According to optB88-vdW, B2 ScCu (Pm-3m) has an elastic constant C44 of 48.20 GPa, a Poisson's ratio (Hill average) of 0.313, a longitudinal speed of sound in a polycrystal of 5.231 km/s, a transverse speed of sound in a polycrystal of 2.727 km/s and an elastic Debye temperature of 353.2 K.

According to PET-OMAD-S (machine-learned potential), ordered Ga<sub>0.5</sub>Al<sub>0.5</sub>As<sub>0.5</sub>Sb<sub>0.5</sub> (P3m1) (+0.8% axial strain in the [0001] direction) has an energy relative to the unstrained cell of 0.522 meV/atom and a uniaxial stress, positive in tension of 0.821 GPa.